| Crystal | Case | Method | Remark | Result |
|---|---|---|---|---|
| the aqueous oxidation of the In-P bond of InCl2(H2O)-PH2 (a cluster model of InP) by Br2 | 3 further explicit waters, etchant at 1 mol/L, multistep oxidation | LC-ωPBE-D3(BJ)/SMD//B3LYP-D4 | this method missed its lab check; the vibrations don't confirm a saddle; includes the metal's uptake of water; the metal may hold too few waters | Gibbs energy at 25 °C of the second transition state, where the indium–phosphorus bond breaks, referenced to infinitely separated reactants -155.2 kJ mol⁻¹ |
| NH2/NH-terminated amorphous Si3N4 (4.3 NH2/nm², 4.3 NH/nm²) | reaction N-H* + HfCl4 → N-HfCl3* + HCl at a full inhibitor layer of butanal (bound by butanal → C4H8O*; 0.9 per nm²), 1.16 nm² surface unit cell, gas-phase pressure of 10 Pa | transition-state theory on optB88-vdW//r2SCAN+rVV10 | not checked against measurements; from a constrained structure, not a true saddle; its edge-sharing tetrahedra may be unusually reactive; one patch of a glass that a learned potential made; the slab has a lower form; with estimated vibrations | Arrhenius activation energy referenced to the adsorbed state at 250 °C 0.68 eV; log10 of the first-order rate constant for reaction of the adsorbed species, in s⁻¹, at 250 °C 6.6; log10(k_rev/s⁻¹) at 250 °C 12.3; log10 of the reaction probability per surface collision at 250 °C 0.0 |
| amorphous In-Ga-Zn oxide (In:Ga:Zn = 5:1:6) | In atom (with a share of the trapped electrons; neighbours O at 2.03, 2.04, 2.21 and 2.26 Å; nearest metal Zn at 3.10 Å; 2.18 Å from the defect) at an O vacancy (charge 0; the missing O was bonded to 4 In; nearest metals In at 1.5 Å, In at 2.1 Å, In at 2.2 Å, In at 2.6 Å and Zn at 3.7 Å) | r2SCAN meta-GGA | such values missed their lab check, which had only other elements; a learned potential made the glass; the sign means little, as η is near 1 | ¹¹⁵In C_Q -317 MHz; quadrupolar asymmetry parameter ηQ 0.99 |
| dissociation of adsorbed SiF2CH3 into adsorbed CH3 and SiF2 on Si-terminated C49 TiSi2(021) (lattice parameters a < c < b) | - | harmonic transition-state theory on RPBE//rev-vdW-DF2 | - | log10(k1/s⁻¹), forward step, T = 200 °C -0.9; log10(k1/s⁻¹), forward step, T = 300 °C 1.4; log10(k1/s⁻¹), forward step, T = 400 °C 3.1; log10 of the reverse rate constant in s⁻¹ at 300 °C, per site at unit coverages 1.5 |